Simulation summary

layered perovskite lanthanum dititanate [P21, No. 4]
functional: r²SCAN0
total (electronic + ionic) dielectric constant: 52.8
lab value: static permittivity 50 (ceramic)